Computed values

crystal; space group; functional; unscreened plasma frequency [eV]; root mean square (RMS) electron velocity on the Fermi surface [×10⁵ m/s]; ρ_0λ product [×10⁻¹⁶ Ω m²]; ħω_p,min [eV]; plasma frequency along the direction where it is highest [eV]; resistivity × MFP along the best axis [×10⁻¹⁶ Ω m²]
Ba3BiSc2O9; P-3m1; DFT-r2SCAN; 1.29; 1.71; 53.6; 0.93; 1.44; 43.8